Calculated properties

amorphous oxide with a metal composition of In:Ga:Zn = 1:4:1, 48 Ga atoms, quenched structure 5, no defects by r2SCAN (remark: not checked against measurements; a learned potential made the glass) => mean initial-state Ga 1s BE shift of the 30 atoms with 4 O nearest neighbors (vs. the overall Ga mean) 0.07 eV, mean initial-state Ga 1s BE shift of the 17 atoms with 5 O nearest neighbors (vs. the overall Ga mean) -0.12 eV